First-principles data

formula & case & functional & remark & relative contribution of the named vibration to the band [%] \\
\hline
SiO₂(101) (α-cristobalite, 4.9 single silanols/nm²) & band of the bend of OH bonded to Si (mixed with the Si-O stretch of OH bonded to Si; motion of the slab's own bonds; one mode per cell) at the reacting site before the step O-MoCl3(OH)* + H2O → O-MoCl2(OH)2* + HCl (earlier: MoCl5 binds at O-H and loses Cl as HCl, then H2O replaces the grafted group's Cl with OH, releasing HCl), cell area 1.6 nm² & r2SCAN+rVV10 & - & 40 \\
bare ruthenium (0001) substrate & band of the skeletal bend at O bonded to Al, C and Ru (mixed with the rock of CH3 bonded to C; the higher in wavenumber of 2 such; one mode per cell) at the reacting site after the step AlMe2(OiPr) → AlMe(OiPr)* + Me*, cell area 1.0 nm² & r2SCAN+rVV10 & the product may have lower forms & 30 \\
amorphous InGaZnO4 with 6.9 OH per nm² & band of the bend of OH bonded to two Zn (mixed with the twist of SiH2 bonded to two O; torsion of OH bonded to Si; the higher in wavenumber of 2 such; one mode per cell) at the reacting site after the step O-SiH2(NEt2)* + H2O → O-SiH2(OH)* + HNEt2 (earlier: SiH2(NEt2)2 binds at O-H and loses NEt2 as HNEt2), 1.2 nm² cell & r2SCAN+rVV10 & one small patch, and a learned potential made the glass; the product may have lower forms & 50 \\
hydroxylated α-Al2O3(0001), with 15.3 bridging OH per nm² & band of the Al-O stretch of OH bonded to two Al and Ru (one mode per cell) at the reacting site after the step O-H* + RuCp2 → O-Ru(C5H5)* + CpH, 1.4 nm² cell & r2SCAN+rVV10 & the product may have lower forms; less sure, as it couples to atoms that were held & 79 \\
AlN(10-10), with one NH2 on each top Al and one H on each top N & band of the scissor of NH2 bonded to Hf (mixed with the scissor of NH2 bonded to Al; 3 modes per cell) at the reacting site before the step N-H* + N-Hf(NH2)3* → (N)2Hf(NH2)2* + NH3 (earlier: HfCl4 binds at N-H and loses Cl as HCl, then NH3 replaces the grafted group's Cl with NH2, releasing HCl (three times)), 0.9 nm² cell & r2SCAN+rVV10 & - & 64 \\
(001) facet of monoclinic HfO₂ hydroxylated to 7.6 bridging OH sites per nm² & band of the Hf-Cl stretch of Cl bonded to Hf (mixed with the Hf-O stretch of OH bonded to two Hf; one mode per cell) at the reacting site before the step O-H* + (O)2HfCl2* → (O)3HfCl* + HCl (earlier: HfCl4 binds at O-H and loses Cl as HCl, then the grafted group loses Cl as HCl to another O-H; one surface proton had also moved), cell area 1.1 nm² & r2SCAN+rVV10 & less sure, as it couples to atoms that were held & 57 \\
β-phase Si₃N₄ (0001) surface with areal densities of 6.0 NH₂/nm² and 6.0 NH/nm² & band of the rock of NH2 bonded to Si (mixed with the antisymmetric Si-N stretch of NH bonded to two Si; 2 modes per cell) at the reacting site before the step N-H* + SiH3(NiPr2) → N-SiH3* + HNiPr2, cell area 1.5 nm² & r2SCAN+rVV10 & less sure, as it couples to atoms that were held & 66 \\
bare iridium (111) substrate & band of the skeletal bend at CH bonded to two C and Ir (mixed with the rock of CH3 bonded to Pt; skeletal bend at Pt bonded to four C and three Ir; the higher in wavenumber of 2 such; one mode per cell) at the reacting site after the step Pt(MeCp)Me3 → Pt(MeCp)Me2* + Me*, cell area 1.0 nm² & r2SCAN+rVV10 & other bonds also changed, which the equation doesn't show; the product may have lower forms & 32 \\
H/Si(100)-(2×1) at 1 ML coverage (one H on each dimerized Si) & band of the bend of CH bonded to two C and Hf (mixed with the C-C stretch of CH bonded to two C and Hf; the 4th highest in wavenumber of 6 such; 2 modes per cell) at the reacting site after the step Si-H* + Hf(MeCp)2Me(OMe) → Si-Hf(MeCp)2(OMe)* + CH4, cell area 1.2 nm² & r2SCAN+rVV10 & the product may have lower forms & 45 \\